formula; case; method; remark; result
an O vacancy holding one H in amorphous InGaZnO4; mean over sites; r2SCAN; "a learned potential made the glass; not checked against measurements; the RPA puts such levels lower in energy; leaves out sites that trap nothing, so probably too deep for the whole film; some of its traps are shallow in r2SCAN, and may ionise in a larger cell"; "transition level ε(+1/-1) measured down from the CBM -1.00 eV; E_CBM − ε(+1/-1), with any energy-lowering hop made in each charge state -1.06 eV"
dissociation of adsorbed CH3OH into adsorbed CH2OH and an adsorbed H atom on Si-terminated IrSi(011) (axes b < a < c); -; harmonic transition-state theory on rev-vdW-DF2; this method missed its lab check on barriers; "base-10 logarithm of the forward reaction rate constant in s⁻¹ at 200 °C -2.2; base-10 logarithm of the forward reaction rate constant in s⁻¹ at 300 °C 0.2; base-10 logarithm of the forward reaction rate constant in s⁻¹ at 400 °C 2.0; common logarithm of the rate constant of the back reaction in s⁻¹ per site, at 300 °C and unit coverages 2.4; reactive sticking coefficient at 300 °C (log10) -8.1"